DFT results

CaAg2Zn2 [I4/mmm] / DFT (PBEsol) (remark: without LO-TO splitting) / highest-frequency Γ mode without LO–TO splitting 204 cm^-1
VAl₅, (101̄0) surface slab, film thickness ca. 13 Å, Miller–Bravais indices {11-20} in the underlying hexagonal lattice / DFT (PBEsol) / near-Fermi-level density of states (DOS, window half-width ≈ 0.2 eV) 0.514 states/eV per atom / spin polarization around the Fermi energy -9.22 % / maximum site-projected spin moment 2.074 μ_B
HgSe [Cmc21] / SOGGA / bulk elastic modulus 53 GPa; vs experimental value: HgSe (zincblende, F-43m): bulk modulus 51.7 GPa
16H polytype of CdI2 [P63mc], sheet, 3 layers / rVV10 / cleaving energy 0.3 J m-2